Computed values

At the rev-vdW-DF2 level, SiH2CH3 on Si-terminated NiSi2(111) shows a shortest bond from adsorbate Si to surface Si of 2.35 angstrom, a d(C–H) in the adsorbate of 1.10 angstrom, a d(C–Si) in the adsorbate of 1.88 angstrom and a d(Si–H) in the adsorbate of 1.50 angstrom.

At the rev-vdW-DF2 level, SiFI* on Si-terminated PtSi(011) (setting with b < a < c) shows a shortest bond from adsorbate Si to surface Si of 2.44 angstrom, a closest Si(ads)–Pt(surf) contact of 2.46 angstrom, a d(F–Si) in the adsorbate of 1.62 angstrom and a d(Si–I) in the adsorbate of 2.52 angstrom.

At the rev-vdW-DF2 level, SiHF2 adsorbed on Mo/Si-terminated tetragonal MoSi2(110) shows a shortest bond from adsorbate Si to surface Si of 2.34 angstrom, a closest Si(ads)–Mo(surf) contact of 2.51 angstrom, a closest H(ads)–Mo(surf) contact of 1.83 angstrom, a d(F–Si) in the adsorbate of 1.61 angstrom and a d(Si–H) in the adsorbate of 1.70 angstrom.

According to r²SCAN+rVV10, SiH2(NMe2)2 adsorbed on bare C54-TiSi2(001) (coverage 0.64 per nm², intact) (remark: the thin slab distorts; the surface is metastable, as it has a lower form) has a shortest adsorbate Si–surface Si bond length of 2.38 angstrom, a shortest bond length between an N atom of the adsorbate and an Ti atom of the surface of 2.19 angstrom, a maximum adsorption-induced Si–N bond length change of 0.261 angstrom, a maximum adsorption-induced Si–H bond length change of 0.071 angstrom and a maximum adsorption-induced C–N bond length change of 0.029 angstrom.